compound; space group; system; functional; remark; result; measured
Rb2BeO2; Ibam; -; SevenNet-0 (machine-learned potential); -; "G_VRH 10.48 GPa; VRH Young's modulus 27.63 GPa; Poisson's ratio νH in the Hill approximation 0.318; longitudinal acoustic velocity (polycrystalline average) 3.146 km s⁻¹; polycrystalline transverse sound velocity 1.624 km s⁻¹; θD from the mean sound velocity 207.7 K"; -
SrAs2O6; C2/m, #12; lattice fixed to that of SrV2O6; HSE06 hybrid DFT; -; computed bandgap 3.65 eV; -
TiNbVW; F-43m, #216; -; HSE06 hybrid DFT; -; lowest Γ-point phonon frequency excluding acoustic modes (imaginary reported as negative) 144.2 cm^-1; -
Hf2TiMnAl3; P6mm, #183; +1% axial strain in the [11-20] direction; r2SCAN meta-GGA; doubtful; volume 17.4 Å³/atom; -
PdB; P4/nmm, #129; -; r2SCAN meta-GGA; -; "ab-plane electron-phonon resistivity at 300 K 13.15 micro-ohm cm; c-axis electron-phonon resistivity at 300 K 21.94 micro-ohm cm; λ 0.626; electronic mean free path at T = 300 K 8.571 nm"; -
SrSnF6; R-3; -; HSE06 hybrid DFT; -; volume 13.7 Å³/atom; -
BaSrTe2O6; R-3, #148; -; MACE-MPA-0+D3(BJ) (machine-learned potential); -; volume 19.5 Å³/atom; -
AgAlS2; R-3m, #166; (0001) in-plane biaxial strain of -1%; DD-RSH-CAM; -; computed direct band gap 3.122 eV; unstrained AgAlS2 (chalcopyrite, I-42d): band gap = 3.13 eV